Simulation summary

crystal	system	method	Hg–O(carboxyl) distance [Å]	d_min(Hg–OH2) [Å]	longest Hg–water bond distance [Å]
aqueous [Hg(C2H3O2)2(H2O)2]	distorted seesaw, singlet, ligand bound by 2 carboxyl O; ligand, in any protonation state: acetate	B3LYP-D4/C-PCM with no outer waters	2.084	2.630	2.679